compound; space group; system; method; remark; result; experimental value
Hg2MgSTe2; I-4m2; (110) in-plane biaxial strain of -1%; HSE06 hybrid DFT; -; strain normal to the (110) plane 1.337 %; -
Ta3As2; P4/m; -; DFT-LDA; -; density of states within about 0.4 eV of the Fermi level 0.520 states/eV per atom; -
ScHfCoZn; P4mm; ferromagnetic; TASK; -; calculated band gap 0.0 eV; -
W5Si3; I4/mcm; +1.6% biaxial strain in the (110) plane, other dimensions held; MS-B86bl; -; density of states within about 0.4 eV of the Fermi level 0.594 states/eV per atom; -
VZnCd2In3; C2/m; -; SevenNet-l3i5 (machine-learned potential); -; lowest optical phonon at the zone centre (negative if imaginary) -28.54 cm⁻¹; -
Zn3CdSn2O6; P4mm; -; MACE-MPA-0 (machine-learned potential); doubtful: it includes the strain energy of another functional's geometry; formation energy -1.1 eV per atom; -
Pb3ZnSSe3; Cm; -; MACE-MPA-0 (machine-learned potential); -; formation energy -0.5 eV per atom; -
MgGa; C2/m; -; TPSS; doubtful: it includes the strain energy of another functional's geometry; formation energy -0.1 eV per atom; MgGa (I41/a): formation enthalpy = -26 kJ/mol (referred to solid Mg and solid Ga)
BaCu2SnS4; I222; at 4 GPa; HSE06 hybrid DFT; -; calculated band gap 1.7 eV; BaCu2SnS4 (P31) at ambient pressure: band gap = 1.95 eV
CrMoRu6; P-6m2; uniaxial strain ∥ [11-20]: +3%; r2SCAN meta-GGA; -; volume 14 Å³ per atom; -
C22H14N2; P2_1/c; P = 2 GPa; DD-RSH-CAM; -; calculated band gap 3.4 eV; -
C6H9TlF3NO; P2_1/c; -; r2SCAN+D4; doubtful: it includes the strain energy of another functional's geometry; formation energy -0.6 eV per atom; -
ordered Na0.5Li0.5VS2; P-3m1; -; PET-OMAD-S (machine-learned potential); -; "elastic constant C44 46.70 GPa; Poisson's ratio (Hill average) 0.234; longitudinal speed of sound in a polycrystal 6.543 km/s; transverse speed of sound in a polycrystal 3.855 km/s; elastic Debye temperature 516.3 K"; -
ZnGd3O; R-3m; lattice parameters set to MgGd3O values; r2SCAN meta-GGA; -; elastic Debye temperature 255.1 K; -
MoRuIrO6; P3m1; (0001) in-plane biaxial strain of -1.2%; DFT (PBEsol); -; volume 9 Å³ per atom; -
marcasite-type nickel diarsenide; -; (001) in-plane biaxial strain of +1.5%; r2SCAN meta-GGA; -; "density of states within about 0.2 eV of the Fermi level 0.386 states/eV per atom; energy relative to the unstrained cell 4.186 meV/atom; mean in-plane stress, positive in tension 2.893 GPa"; -
YHf2Al4; I4/mmm; -; r2SCAN meta-GGA; -; formation energy -0.4 eV per atom; -
ZrIrPb; P-62m; -; DFT (PBEsol); -; formation energy -0.4 eV per atom; -
K3SeF; Pm-3m; -; WC; -; mean electron effective mass 0.29 electron masses; -
beta-TaNO; P21/c; +0.75% shear strain between [001] and [010]; r2SCAN0; -; calculated band gap 4.2 eV; unstrained TaNO (P21/c): band gap = 2.5 eV (approximate value)
HfSn2S6; -; two-dimensional structure, in-plane εxx = εyy = +4.8%; DFT-LDA; -; mean electron effective mass 0.82 electron masses; -
FeCoAl; I4mm; -; PBEsol+DMFT; -; "largest lasting moment of a d shell in the paramagnet 1.544 μB; largest instantaneous moment of a d shell 2.173 μB"; -
Mn7Co; R-3m; -; AM05; doubtful: it includes the strain energy of another functional's geometry; formation energy 0.1 eV per atom; -
WAu3; Pmmn; +1.5% uniaxial strain along [010], other dimensions held; OFR2; -; "density of states within about 0.2 eV of the Fermi level 1.080 states/eV per atom; energy relative to the unstrained cell 2.647 meV/atom; uniaxial stress, positive in tension 3.432 GPa"; -